DFT results

Q: What does HSE give for neutral V_{P} (site 3 of 4) in Al7P4As2Sb (R3m, no. 160) (56-atom cell) (remark: doubtful)?
A: The total magnetization of the cell is 0.500 μB and the maximum local spin moment is 0.064 μB.

Q: What does LAK give for Bi substituting for Ge (site 1 of 2) in YGe2NbO8 (I-4m2) (1 in 6) (remark: doubtful: the moment doesn't fit the electron count, so bands are partly filled on this k-mesh)?
A: The total magnetization of the cell is 0.778 μB and the maximum local spin moment is 0.133 μB.

Q: What does HSE12 give for Ge_{N} in KNCO (R3m, no. 160) (1 in 16)?
A: The total magnetization of the cell is 1 μB and the maximum local spin moment is 0.258 μB.

Task: estimate the r²SCAN result for neutral V_{Fr} in FrCoF3 (P63/mmc, no. 194) (30-atom cell).
Answer: total magnetization of the cell 19 μB and maximum local spin moment 2.783 μB

Task: estimate the GGA-PBEsol result for Al_{V} in trirutile Ta2VO6 (1 in 4) (remark: not the ground state; doubtful: the moment doesn't fit the electron count, so bands are partly filled on this k-mesh).
Answer: total magnetization of the cell 8.558 μB and maximum local spin moment 1.827 μB

Task: estimate the GGA-PBEsol result for Pt_{Au} in Cs5AuO2Se (P4/mmm, no. 123) (1 in 4).
Answer: total magnetization of the cell 1 μB and maximum local spin moment 0.392 μB

Task: estimate the r²SCAN+D3(BJ) result for P substituting for Se in Hf2SnS4Se2 (P-3m1) (1 in 8) (remark: doubtful: the moment doesn't fit the electron count, so bands are partly filled on this k-mesh).
Answer: total magnetization of the cell 0.778 μB and maximum local spin moment 0.212 μB

Task: estimate the r²SCAN result for neutral V_{Br} (site 2 of 2) in TiBr2 (titanium(II) bromide) (C2/m, no. 12) (36-atom cell).
Answer: total magnetization of the cell 1 μB and maximum local spin moment 1.162 μB

Q: What does r²SCAN give for Li_{Mg} in MgZn2O3 (P21/m, no. 11) (1 in 4)?
A: The total magnetization of the cell is 0.983 μB and the maximum local spin moment is 0.096 μB.

Q: What does HSE give for Ru_{Rh} in SrRh2O6 (P-31m, no. 162) (1 in 6) (remark: doubtful)?
A: The total magnetization of the cell is 1 μB and the maximum local spin moment is 1.822 μB.

Q: What does r²SCAN give for Br substituting for S (site 2 of 3) in Li3PS4 (Pmn21) (1 in 16)?
A: The total magnetization of the cell is 1 μB and the maximum local spin moment is 0.278 μB.

Task: estimate the MS2 result for Sb substituting for Si in high-pressure clinoenstatite (MgSiO3) (C2/c) (25% Sb).
Answer: total magnetization of the cell 1 μB and maximum local spin moment 0.208 μB